DFT results

* amorphous InGaZnO₄ (a-InGaZnO₄), In atom (neighbours O at 2.16, 2.18, 2.18, 2.24, 2.24 and 2.26 Å; nearest metal Ga at 2.97 Å; 2.87 Å from the defect) at interstitial H (charge 0; as H on metal; nearest metals Zn at 1.8 Å, Zn at 2.4 Å, Ga at 2.4 Å, In at 2.5 Å and In at 2.9 Å): LAK on r²SCAN geometries (remark: a learned potential made the glass; this form is never the stable one in HSE06) spin-up minus spin-down s-electron count in the atomic PAW sphere -0.002 electrons, on-site p spin magnetisation within the PAW radius -0.002 electrons, net spin of d character in the atom's projector augmented-wave sphere -0.001 electrons